Calculated properties

At the r2SCAN shifted to the HSE06 gap level, barium superoxide [P2_1/c, monoclinic] shows a calculated onset above band gap of 0.05 eV, an onset of direct absorption at 10 per μm of 2.56 eV, a direct absorption at 589 nm of 0.00 per μm and an efficiency of an ideal solar cell 0.5 μm thick by direct absorption of 14.9 %.

According to r2SCAN + spin-orbit coupling, ZrVO4F [C2/m, monoclinic] has a valence spin splitting of 0.00 meV, a valence spin splitting coefficient α of 0.00 eV Å, a conduction spin splitting of 0.00 meV and a conduction spin splitting coefficient α of 0.00 eV Å.